First-principles data

- CdSb2S4 [C2/m]: r2SCAN ion-clamped dielectric constant (r²SCAN) 7.53
- monoclinic Zn2TeI3 [P2_1/c]: r2SCAN ion-clamped dielectric constant (r²SCAN) 4.94
- Ba2HfS4 [I4/mmm]: r2SCAN ion-clamped dielectric constant (r²SCAN) 6.15
- trigonal InSiS3 [P-31m]: r2SCAN ion-clamped dielectric constant (r²SCAN) 6.25
- orthorhombic InAsSe3 [Cmc2_1]: r2SCAN ion-clamped dielectric constant (r²SCAN) 11.92
- trigonal CuScS2 [P3m1]: r2SCAN ion-clamped dielectric constant (r²SCAN) 9.35
- Na2WO4 [Fd-3m]: r2SCAN ion-clamped dielectric constant (r²SCAN) 2.73
- orthorhombic Ag2S [Cmcm]: r2SCAN ion-clamped dielectric constant (r²SCAN) 8.27
- orthorhombic LaYO3: r2SCAN ion-clamped dielectric constant (r²SCAN) 4.25
- monoclinic RbAgHfTe3 [P2_1/m]: r2SCAN ion-clamped dielectric constant (r²SCAN) 8.42
- orthorhombic La2ZrSe5 [Pnma]: r2SCAN ion-clamped dielectric constant (r²SCAN) 9.59
- tetragonal LiScO2 [I4_1/amd]: r2SCAN ion-clamped dielectric constant (r²SCAN) 3.94
- tetragonal In2SnTe [I-42d]: r2SCAN ion-clamped dielectric constant (r²SCAN) 16.49
- monoclinic YSb3S6 [P2_1/m]: r2SCAN ion-clamped dielectric constant (r²SCAN) 8.99
- trigonal Ba3CdNb2O9 [P-3m1]: r2SCAN ion-clamped dielectric constant (r²SCAN) 4.62
- hexagonal Ba2Ge5Si3O18 [P-6]: r2SCAN ion-clamped dielectric constant (r²SCAN) 2.94
- trigonal ordered Ge0.5Si0.5O2 [P3_121]: r2SCAN ion-clamped dielectric constant (r²SCAN) 2.63
- rhombohedral CaPb(BO3)2 [R-3]: r2SCAN ion-clamped dielectric constant (r²SCAN) 3.68
- LiI [P63mc]: r2SCAN ion-clamped dielectric constant (r²SCAN) 3.07; vs measured: LiI (phase not stated): electronic permittivity 3.8 (square of refractive index)
- hexagonal Ca3AsP2 [P-62m]: r2SCAN ion-clamped dielectric constant (r²SCAN) 7.65
- cubic Cs2RbYBr6 [Fm-3m]: r2SCAN ion-clamped dielectric constant (r²SCAN) 2.64
- rhombohedral LiNO3 [R-3c]: r2SCAN ion-clamped dielectric constant (r²SCAN) 2.56
- monoclinic Bi2MgO4 [C2/m]: r2SCAN ion-clamped dielectric constant (r²SCAN) 4.85
- CuAu-ordered InGaP2 [P-4m2]: r2SCAN ion-clamped dielectric constant (r²SCAN) 9.57